Computed values

| Crystal | System | Theory | Average dynamical charge of Ce, Born (transverse) [e] | Average dynamical charge of Hf, Born (transverse) [e] | Average dynamical charge of O, Born (transverse) [e] |
|---|---|---|---|---|---|
| polar Pca2₁ phase of HfO2 with 6.25 cat.% Ce | (001) film at -2% biaxial strain, one quasi-random Hf30Ce2O64 cell | r²SCAN+rVV10 | 5.49 | 5.24 | -2.63 |